DFT results

Calculations on InAl$_{3}$AsSb$_{3}$ (R3m) with DFT-LDA yield a lowest optical phonon at the zone centre (negative if imaginary) of 53.63 cm⁻¹.
Calculations on MoVTe$_{4}$ (P$\bar{6}$m2) (-4.5% uniaxial strain along [1-100], other dimensions held) with r2SCAN+rVV10 (remark: without LO-TO splitting) yield a top optical phonon of 316 cm-1.
With rVV10, we obtain for B$_{2}$BrI$_{5}$ (Pm) (at 2 GPa) a lowest optical phonon at the zone centre (negative if imaginary) of 39.02 cm⁻¹.
Calculations on tetradymite (Bi2Te2S) (R-3m) (-3% uniaxial strain along [11-20], other dimensions held) with r2SCAN+rVV10 (remark: without LO-TO splitting) yield a top optical phonon of 207 cm-1.
With N12, we obtain for GdCuMnGe$_{2}$ (I$\bar{4}$m2) a density of states within about 0.2 eV of the Fermi level of 0.833 states/eV per atom, a spin polarisation near the Fermi level of -43.48 % and a largest spin moment on one atom of 6.706 μB.
With DFT (PBEsol), we obtain for WRuAl2 (Cmcm) a density of 9.847 g/cm³, a mean distance to the nearest neighbour of 2.645 Å, a lattice constant a of 5.961 Å, a lattice constant b of 8.940 Å, a lattice constant c of 4.289 Å and a mean distance from the Al site to its 12 nearest neighbours of 2.740 Å.
With DFT (PBEsol), we obtain for Fr$_{2}$CuCl$_{5}$ (P4/mmm) a lattice constant a of 7.184 Å, a lattice constant c of 5.060 Å, a density of 4.368 g/cm³ and a mean distance to the nearest neighbour of 2.629 Å.
Calculations on Ir5Al4Ge (P4/mmm) (+2% uniaxial strain along [110], other dimensions held) with DFT (PBEsol) (remark: doubtful: the k-mesh, or the interpolation on it, may be too coarse; without LO-TO splitting) yield a top optical phonon of 421 cm-1.
Calculations on TiNbSi$_{2}$As$_{2}$ (P4mm) with MS1 yield an energy of formation of -0.59 eV/atom.
Calculations on La$_{2}$AlSi$_{2}$ (Immm) with r2SCAN meta-GGA yield a density of 5.082 g/cm³, a mean distance to the nearest neighbour of 2.780 Å, a lattice constant a of 4.257 Å, a lattice constant b of 5.806 Å, a lattice constant c of 9.544 Å and a mean distance from the Al site to its 4 nearest neighbours of 2.718 Å.
With SevenNet-0 (machine-learned potential), we obtain for Nb$_{4}$ZnC$_{2}$S (P$\bar{6}$m2) a volume of 14.6 Å³/atom.
With DFT (PBEsol), we obtain for In$_{3}$Ga$_{2}$P$_{4}$Sb (Cm) (+2.25% shear strain between [100] and [010]) an energy relative to the unstrained cell of 1.071 meV/atom and a shear stress of 0.615 GPa.
Calculations on Sc2InN3 (C2/m) with DFT (PBEsol) yield an energy of formation of -1.29 eV/atom.
Calculations on Sr$_{2}$HfSe$_{4}$ (I4/mmm) with DFT (PBEsol) yield a volume of 28.6 Å³/atom.
With HSE06 hybrid DFT, we obtain for ZrCu5P (P4/mmm) a bulk modulus of 113 GPa.
Calculations on Zn2Ge2P2SbAs (P1) (+2.4% biaxial strain in the (001) plane) with r2SCAN+D3(BJ)-ATM yield an energy relative to the unstrained cell of 8.781 meV/atom and a mean in-plane stress, positive in tension of 2.553 GPa.